We ran rSCAN on BaAl<sub>2</sub>SnO<sub>6</sub> [P4/mmm] and found that its electronic density of states near the Fermi level (within about 0.2 eV) is 0.135 states/eV per atom. We ran DFT-PBEsol on NiTiO<sub>3</sub> [R-3] (62% unlike-species pairs, R-3 ordering) (remark: not the ground state) and found that its total magnetic moment per atom is 0.40 μB/atom. We ran B3LYP on CdAlPS [R3m] and found that its computed minimum direct band gap is 3.007 eV. When Mn<sub>2</sub>FeGa<sub>3</sub> [P4/mmm] is calculated with DFT-PBEsol, the ρ<sub>calc</sub> is 8.223 g/cm³, the average nearest-neighbor distance ⟨d<sub>NN</sub>⟩ is 2.591 angstrom, the a-axis lattice constant is 2.659 angstrom, the cell length c is 21.41 angstrom and the avg. NN distance at the Ga site (14 neighbors) is 2.751 angstrom. When GaB<sub>5</sub>P<sub>6</sub> [P3m1] (ε<sub>biax</sub> = -1.5% in the (10-10) plane) is calculated with DFT-r2SCAN, the V/N is 12.6 A^3/atom. We ran HISS on Ti3V3Ir2 [R32] and found that its V/N is 14.2 A^3/atom. We ran DFT-r2SCAN on Y5ScNi2Zn4 [C2/m] (+1% biaxial strain in the (001) plane) and found that its electronic density of states near the Fermi level (within about 0.4 eV) is 0.643 states/eV per atom, its E(ε) − E(0) is 1.633 meV per atom and its mean biaxial stress (tension positive) is 1.336 GPa. We ran DFT-HSE06 on Os<sub>2</sub>As<sub>2</sub>TeSe [P-1] and found that its ρ<sub>calc</sub> is 10.89 g/cm³, its average nearest-neighbor distance ⟨d<sub>NN</sub>⟩ is 2.467 angstrom, its a-axis lattice constant is 6.202 angstrom, its b-axis lattice constant is 6.231 angstrom, its cell length c is 6.300 angstrom and its avg. 1NN shell distance (Os site) is 2.540 angstrom. We ran DFT-r2SCAN on Sb<sub>2</sub>InSn [P4/mmm] (ε<sub>biax</sub> = -3% in the (001) plane) (remark: doubtful: the k-mesh, or the interpolation on it, may be too coarse) and found that its electronic density of states near the Fermi level (within about 0.2 eV) is 0.441 states/eV per atom and its mean Fermi speed is 9.878 10⁵ m/s. We ran SevenNet-l3i5 (machine-learned potential) on MoCo7 [P-6m2] and found that its V/N is 11.2 A^3/atom. When MnCu<sub>4</sub>S<sub>5</sub> [I-4] is calculated with BEEF-vdW, the electronic density of states near the Fermi level (within about 0.2 eV) is 0.490 states/eV per atom, the spin polarisation of the electronic states near the Fermi level is 32.93 % and the largest local spin magnetic moment μ<sub>spin</sub> is 1.829 μ_B. When Ti<sub>2</sub>NbNi<sub>3</sub>Cu<sub>3</sub>Al<sub>3</sub> [Imm2] (pressurized to 5 GPa) is calculated with DFT-r2SCAN, the a-axis lattice constant is 4.151 angstrom, the b-axis lattice constant is 12.46 angstrom, the cell length c is 5.911 angstrom, the ρ<sub>calc</sub> is 6.911 g/cm³, the average nearest-neighbor distance ⟨d<sub>NN</sub>⟩ is 2.517 angstrom and the shortest center-to-vertex distance in the Ti coordination polyhedron is 2.515 angstrom.